First-principles data

## single Mo adatom at a triangular-microfacet step edge (B step) on the (111) face of Ir
transition-state theory on RPBE with r²SCAN+rVV10's prefactor results
remark: the same calculation in r2SCAN+rVV10 missed its lab check on barriers; the adatom is metastable, as it's lower once it enters or rearranges the surface
rate per path of descending the step by a hop (25 °C): 3800 s⁻¹
rate per path of descending the step by a hop (100 °C): 240000 s⁻¹
rate per path of descending the step by a hop (250 °C): 2.8e+07 s⁻¹
rate per path of descending the step by a hop (400 °C): 3.9e+08 s⁻¹

## single Pd adatom at a close-packed step of Rh(100)
transition-state theory on RPBE with PBEsol's prefactor results
remark: the same calculation in r2SCAN+rVV10 missed its lab check on barriers
rate per path of descending the step by a hop (25 °C): 0.0019 s⁻¹
rate per path of descending the step by a hop (100 °C): 2.2 s⁻¹
rate per path of descending the step by a hop (250 °C): 6700 s⁻¹
rate per path of descending the step by a hop (400 °C): 570000 s⁻¹